Q: What does HSE06-D3(BJ)//r2SCAN+rVV10 give for the reaction [C5H4N]H* + MoCl5 → [C5H4N]MoCl4* + HCl at a full inhibitor layer of pyridine (bound by pyridine → C5H4N* + H*; 2.0 per nm²) on amorphous MoO3 with an OH density of 4.1 nm⁻², as a model of native Mo oxide (1.46 nm² cell) (remark: not checked against measurements; a structure isn't fully relaxed; its electronic state is in doubt; may be too low, as electrons probably enter the slab's coarsely sampled conduction band; one patch of a glass that a learned potential made)?
A: The reaction energy before product desorption, relative to the separated reactants is -1.11 eV.

Task: estimate the rev-vdW-DF2//r2SCAN+rVV10 result for the reaction Ru(tmm)(CO)3 → Ru(tmm)(CO)2* + CO* (Ru(tmm)(CO)3 = tricarbonyl(trimethylenemethane)ruthenium) at a full inhibitor layer of butanethiol (bound by BuSH → C4H9S* + ½ H2; 5.0 per nm²) on (110) face of molybdenum with a half monolayer of atomic oxygen adsorbed in threefold hollow positions (2×1 periodicity) (1.82 nm² cell) (remark: not checked against measurements).
Answer: reaction energy before product desorption, relative to the separated reactants 1.13 eV

Q: What does rev-vdW-DF2//r2SCAN+rVV10 give for the reaction O-H* + MoO2Cl2 → O-MoO2Cl* + HCl on hydroxylated rutile SnO2(110) surface, terminal OH density 4.7 nm⁻² and bridging OH density 4.7 nm⁻² (1.29 nm² cell) (remark: not checked against measurements; sensitive to the slab's thickness)?
A: The reaction energy before product desorption, relative to the separated reactants is -0.30 eV, the reaction energy from the separated reactants to the separated products is -0.11 eV and the by-product desorption energy is 0.18 eV.

Q: What does r2SCAN+rVV10 give for the reaction RuO4 → RuO3* + O* at a full inhibitor layer of 3-hexyne (bound by hexyne → C6H9* + ½ H2; 2.8 per nm²), less one molecule per cell, on bare TiN(100) (1.78 nm² cell) (remark: not checked against measurements; its electronic state is in doubt; other bonds change too)?
A: The reaction energy before product desorption, relative to the separated reactants is -8.52 eV.

Q: What does r2SCAN+rVV10 give for the reaction Hf(NMe2)4 → C8H23HfN4* + H* (by C-H scission; Hf(NMe2)4 = tetrakis(dimethylamido)hafnium) on bare Ta(110) (1.23 nm² cell) (remark: not checked against measurements)?
A: The ΔE, separated reactants → adsorbed products, annealed surface is -5.09 eV.

Q: What does r2SCAN+rVV10 give for the reaction HfCl4 → HfCl4* (between the inhibitors) at a full inhibitor layer of (dimethylamino)dimethyl(octyl)silane (bound by SiMe2(nOct)(NMe2) → SiC12H28N* + ½ H2; 1.9 per nm²), less one molecule per cell, on bare Ru(0001) (1.57 nm² cell) (remark: not checked against measurements; the inhibitors move aside, over an unknown barrier; the reference layer relaxed to a lower form)?
A: The reaction energy before product desorption, relative to the separated reactants is -3.06 eV.

Task: estimate the optB88-vdW//r2SCAN+rVV10 result for the reaction Hf(NEtMe)4 → Hf(NEtMe)3* + NEtMe* (with further changes of bonds; Hf(NEtMe)4 = tetrakis(ethylmethylamido)hafnium) on hydroxylated wurtzite ZnO(0001) (5.6 bridging OH/nm²) (1.08 nm² cell) (remark: not checked against measurements; other bonds change too; the polar slab has an unscreened field).
Answer: ΔE, separated reactants → adsorbed products, annealed surface -3.79 eV

Task: estimate the r2SCAN+rVV10 result for the reaction [C6H6N]* + MoO2Cl2 → Cl* + [C6H6N]MoO2Cl at a full inhibitor layer of aniline (bound by aniline → C6H6N* + ½ H2; 4.3 per nm²) on clean NiAl(110) (0.92 nm² cell) (remark: not checked against measurements).
Answer: reaction energy before product desorption, relative to the separated reactants -1.73 eV and reaction energy from the separated reactants to the separated products -0.13 eV

Q: What does r2SCAN+rVV10 give for the reaction Ru(acac)2(CO)2 → RuC12H14O6* (in which the surface's Si-N bond parts; Ru(acac)2(CO)2 = bis(acetylacetonato)dicarbonylruthenium) on amorphous Si3N4 with 4.3 NH2 and 4.3 NH per nm² (2.33 nm² cell) (remark: not checked against measurements; its edge-sharing tetrahedra may be unusually reactive; one patch of a glass that a learned potential made; the slab has a lower form)?
A: The reaction energy before product desorption, relative to the separated reactants is -0.84 eV.

Q: What does HSE06-D3(BJ)//r2SCAN+rVV10 give for the reaction Ge-H* + MoF6 → Ge-MoF5* + HF on Ge(100)-(2×1), with one H on each dimer atom (1.28 nm² cell) (remark: not checked against measurements)?
A: The reaction energy from the separated reactants to the separated products is -0.19 eV.

Q: What does rev-vdW-DF2//r2SCAN+rVV10 give for the reaction Hf(MeCp)2Me(OMe) → C14H19HfO* + H* (by C-H scission; Hf(MeCp)2Me(OMe) = methoxo(methyl)bis(methylcyclopentadienyl)hafnium) at a full inhibitor layer of butanethiol (bound by BuSH → C4H9S* + ½ H2; 6.1 per nm²), less one molecule per cell, on clean W(110) (1.48 nm² cell) (remark: not checked against measurements; the reference layer relaxed to a lower form)?
A: The reaction energy before product desorption, relative to the separated reactants is 1.27 eV.

Q: What does RPBE//r2SCAN+rVV10 give for the reaction C6H6N* + H2 → aniline + H* at a full inhibitor layer of aniline (bound by aniline → C6H6N* + H*; 4.5 per nm²) on clean C54-TiSi2(001) surface (1.57 nm² cell) (remark: r2SCAN+rVV10 missed its lab check on layers' densities and losses; other bonds change too; the slab has a lower form)?
A: The reaction energy before product desorption, relative to the separated reactants is 0.10 eV, the reaction energy from the separated reactants to the separated products is -0.06 eV and the by-product desorption energy is -0.16 eV.

Q: What does r2SCAN+rVV10 give for the reaction O-H* + SiH(NMe2)3 → O-SiH(NMe2)2* + HNMe2 (SiH(NMe2)3 = tris(dimethylamino)silane) on methylated a-SiO2 slab modeling SiOCH, bearing 2.8 Si-CH3 groups and 1.4 OH groups per nm² (1.45 nm² cell) (remark: not checked against measurements; one patch of a glass that a learned potential made; the slab may have a lower form)?
A: The reaction energy before product desorption, relative to the separated reactants is -1.38 eV and the by-product desorption energy is 0.35 eV.

Task: estimate the rev-vdW-DF2//r2SCAN+rVV10 result for the reaction [C6H6N]H* + Ru(EtCp)2 → [C6H6N]Ru(EtCp)* + EtCpH (Ru(EtCp)2 = bis(ethylcyclopentadienyl)ruthenium) at a full inhibitor layer of aniline (bound by aniline → aniline*; 3.3 per nm²) on a-HfO2 surface covered with fluorine at 6.7 atoms/nm² (1.19 nm² cell) (remark: not checked against measurements; one patch of a glass that a learned potential made; the slab has a lower form).
Answer: reaction energy from the separated reactants to the separated products 2.81 eV

Task: estimate the rev-vdW-DF2//r2SCAN+rVV10 result for the reaction HfCl4 → HfCl3* + Cl* at a full inhibitor layer of (dimethylamino)trimethylsilane (bound by SiMe3(NMe2) → SiC5H14N* + ½ H2; 1.9 per nm²) on clean Cu(110) (1.08 nm² cell) (remark: not checked against measurements; a product has no bond to the surface, and might desorb; the inhibitors move aside, over an unknown barrier).
Answer: reaction energy before product desorption, relative to the separated reactants -0.73 eV

Task: estimate the rev-vdW-DF2//r2SCAN+rVV10 result for the reaction MoCl5 → MoCl4* + Cl* at a full inhibitor layer of (dimethylamino)dimethyl(3,3,3-trifluoropropyl)silane (bound by SiMe2(C2H4CF3)(NMe2) + H* → SiC5H10F3* + C2H7N; 1.8 per nm²) on amorphous Al2O3 with 7.2 OH per nm² (1.11 nm² cell) (remark: not checked against measurements; a product has no bond to the surface, and might desorb; a surface atom is drawn up, over an unknown barrier; one patch of a glass that a learned potential made; other bonds change too; the slab has a lower form).
Answer: reaction energy before product desorption, relative to the separated reactants -1.28 eV

Task: estimate the rev-vdW-DF2//r2SCAN+rVV10 result for the reaction RuCpEt(CO)2 → Ru(C5H5)(CO)2* + Et* (RuCpEt(CO)2 = dicarbonyl(cyclopentadienyl)(ethyl)ruthenium) on OH-terminated disordered RuO2 layer on Ru(0001) at 3.8 OH/nm², modelling native ruthenium oxide (1.57 nm² cell) (remark: not checked against measurements; its electronic state is in doubt; one patch of a glass that a learned potential made).
Answer: ΔE, separated reactants → adsorbed products, annealed surface -0.17 eV

Task: estimate the RPBE//r2SCAN+rVV10 result for the reaction C4H9S* → C4H9* + S* at a full inhibitor layer of butanethiol (bound by BuSH → C4H9S* + ½ H2; 7.0 per nm²) on clean Rh(111) (0.99 nm² cell) (remark: r2SCAN+rVV10 missed its lab check on layers' densities and losses; its electronic state is in doubt; r2SCAN+rVV10's magnetism here may be an artefact; the products may lie far above their lowest places).
Answer: reaction energy before product desorption 1.47 eV

Q: What does rev-vdW-DF2//r2SCAN+rVV10 give for the reaction C4H10O3P* + H2O → BuPO3H2 + OH* at a full inhibitor layer of butylphosphonic acid (bound by BuPO3H2 → PC4H10O3* + ½ H2; 5.4 per nm²) on clean Co(0001) (1.47 nm² cell) (remark: r2SCAN+rVV10 missed its lab check on layers' densities and losses; a structure isn't fully relaxed)?
A: The reaction energy before product desorption, relative to the separated reactants is 0.45 eV, the reaction energy from the separated reactants to the separated products is 1.32 eV and the by-product desorption energy is 0.87 eV.

Q: What does r2SCAN+rVV10 give for the reaction HfCp(NMe2)3 → Hf(C5H5)(NMe2)2* + NMe2* (HfCp(NMe2)3 = (cyclopentadienyl)tris(dimethylamido)hafnium) on clean Ir(111) (1.02 nm² cell) (remark: not checked against measurements; the path is probably at a poor site)?
A: The ΔE, separated reactants → adsorbed products, annealed surface is -3.69 eV.

Task: estimate the rev-vdW-DF2//r2SCAN+rVV10 result for the reaction Si-H* + MoCl5 → Si-MoCl4* + HCl on Si(100)-(2×1), with one OH and one H on each dimer, and every OH on the same side of the row (1.18 nm² cell) (remark: not checked against measurements).
Answer: reaction energy before product desorption, relative to the separated reactants -0.33 eV and reaction energy from the separated reactants to the separated products -0.42 eV

Q: What does HSE06-D3(BJ)//r2SCAN+rVV10 give for the reaction Mo(NMe2)3* + H2 → MoH(NMe2)2* + HNMe2 on amorphous TiO2 surface with 4.1 OH groups per nm² after tetrakis(dimethylamido)molybdenum reacts with O-H* to form O-Mo(NMe2)3* and release dimethylamine (1.46 nm² cell) (remark: not checked against measurements; one patch of a glass that a learned potential made; the precursor's own reaction is doubtful)?
A: The reaction energy before product desorption, relative to the separated reactants is -0.21 eV and the ΔEr for non-interacting reactants going to non-interacting products, with the surface annealed is 0.73 eV.

Q: What does optB88-vdW//r2SCAN+rVV10 give for the reaction O-H* + Mo(MeCp)(CO)2(NO) → O-Mo(CO)2(NO)* + MeCpH (Mo(MeCp)(CO)2(NO) = dicarbonyl(methylcyclopentadienyl)(nitrosyl)molybdenum) on amorphous WO3 with 4.1 OH per nm² (a model of tungsten's native oxide) (1.46 nm² cell) (remark: not checked against measurements; one patch of a glass that a learned potential made)?
A: The reaction energy before product desorption, relative to the separated reactants is -0.83 eV, the reaction energy from the separated reactants to the separated products is -0.01 eV and the by-product desorption energy is 0.81 eV.

Task: estimate the r2SCAN+rVV10 result for the reaction O-H* + HfCl4 → O-HfCl3* + HCl at a full inhibitor layer of 3-hexyne (bound by hexyne + H* → C6H11*; 2.8 per nm²) on OH-covered Cu2O(100) (5.6 bridging OH per nm²), a model for native Cu oxide (1.43 nm² cell) (remark: not checked against measurements).
Answer: reaction energy from the separated reactants to the separated products -0.83 eV